| Compound | Space group | System | Theory | Result |
|---|---|---|---|---|
| PbCd<sub>3</sub>Se<sub>4</sub> | Cm, monoclinic | - | GGA-PBEsol | volume 28.3 Å³/atom |
| Y-Cu-Bi compound YCuBi2 | P4/nmm | (100) slab, 4.5-Å-thick slab | r2SCAN+D3(BJ) | electron affinity 3.98 eV |
| BaLaAu<sub>2</sub>Zn<sub>2</sub> | P-3m1, trigonal | gallium substituting for zinc, with 12.5% gallium | r²SCAN | lattice constant a 4.623 Å; lattice constant c 8.355 Å; mean distance from the doped site to its 3 nearest neighbours 2.659 Å |
| Ti<sub>3</sub>ZnAl<sub>2</sub> | P4/mmm, tetragonal | - | GGA-PBEsol | formation energy -0.35 eV/atom |
| rutile vanadium dioxide | - | germanium substituting for oxygen, 1 of 16 replaced | r²SCAN | substitution energy 3.38 eV |
| HfPt<sub>2</sub>O<sub>6</sub> | P-31m, trigonal | - | r²SCAN | volume 11.4 Å³/atom |
| CaAg<sub>2</sub>GeS<sub>4</sub> | I222, orthorhombic | (100) surface, 13.5 Å thick film | GGA-PBEsol | ionization energy 5.61 eV |
| stannite CuZn<sub>2</sub>InS<sub>4</sub> | - | - | GGA-PBEsol | theoretical widest gap near the Fermi level 0.782 eV; theoretical gap between filled and empty levels 0.782 eV |
| A15 niobium-germanium | - | iron substituting for niobium, 1 of 24 replaced | r2SCAN+rVV10 | substitution energy 0.87 eV |
| Co<sub>7</sub>Pt<sub>3</sub> | C2/m, monoclinic | - | GGA-PBEsol | bulk modulus 244 GPa |
| Sr<sub>2</sub>N<sub>2</sub>Cl | C2/c, monoclinic | neutral chlorine antisite on the nitrogen site, 30-atom supercell, referenced to the pure elements | PET-OMat-S (machine-learned potential) | formation energy 0.67 eV |
| In2AlNAs2 | I-4m2 | (100) surface, 4.0 Å film | HSEsol | electron affinity 4.00 eV |